First-principles data

U3Np2P2 [C2/m, No. 12] was studied in r²SCAN, where its mean net atomic charge of U from Bader analysis equals 0.73 e, its mean net atomic charge of Np from Bader analysis equals 0.30 e and its mean net atomic charge of P from Bader analysis equals -1.39 e. GaTi8N4 [I4/m, No. 87] was studied in r²SCAN, where its mean net atomic charge of Ga from Bader analysis equals -1.30 e, its mean net atomic charge of Ti from Bader analysis equals 1.14 e and its mean net atomic charge of N from Bader analysis equals -1.95 e. YIr4Sn6 [I-42m, No. 121] was studied in r²SCAN, where its mean net atomic charge of Y from Bader analysis equals 1.80 e, its mean net atomic charge of Ir from Bader analysis equals -1.26 e and its mean net atomic charge of Sn from Bader analysis equals 0.54 e. MgFe2Pd8 [C2/m, No. 12] was studied in r²SCAN, where its mean net atomic charge of Mg from Bader analysis equals 1.61 e, its mean net atomic charge of Fe from Bader analysis equals 0.80 e and its mean net atomic charge of Pd from Bader analysis equals -0.40 e.